Computed values

## monoclinic HfO2 (P21/c), S on O's site next to S on O's site, charge -1, spin 1/2, on the O site with 3 Hf at a mean 2.08 Å and the O site with 3 Hf at a mean 2.08 Å, about C1 symmetry, nucleus: Hf with 5 O at 2.08 to 2.38 Å and 2 S at 2.41 to 2.45 Å, with the most spin
PBEsol on HSE06 geometries results
remark: hardly checked against measurements for such a metal; the orbital term is left out, and may be large; the isotropic part lacks core polarization
A_iso(¹⁷⁷Hf): 38.4 MHz
¹⁷⁷Hf dipolar HFC A_dip (A∥ = A_iso + 2A_dip): 8.29 MHz